IScSe [Pmmn, orthorhombic] by HSE06 => theoretical band gap 2.16 eV
KO₄PZn [P2₁, monoclinic] by HSE06 => theoretical band gap 5.63 eV